First-principles data

* Sr3Sb2Te2S4 (R-3m): r2SCAN and r2SCAN+rVV10 largest ω_LO among the polar modes 292 cm⁻¹
* rubidium silver iodide (Rb2AgI3) (#62): r2SCAN and r2SCAN+rVV10 largest ω_LO among the polar modes 121 cm⁻¹
* molybdenum nitride (MoN2) (#187): DFT-r2SCAN largest ω_LO among the polar modes 763 cm⁻¹
* BaLa4Si3O13 (#173): DFT-r2SCAN largest ω_LO among the polar modes 982 cm⁻¹
* C2H10As2N2O4 (#15): r2SCAN and r2SCAN+rVV10 largest ω_LO among the polar modes 3127 cm⁻¹
* strontium arsenide (SrAs) (#189): r2SCAN and r2SCAN+rVV10 largest ω_LO among the polar modes 200 cm⁻¹
* LaMg2ZnP3 (P63/mmc): DFT-r2SCAN largest ω_LO among the polar modes 423 cm⁻¹
* Ba3Pb2(BO3)3Cl (#20): DFT-r2SCAN largest ω_LO among the polar modes 1314 cm⁻¹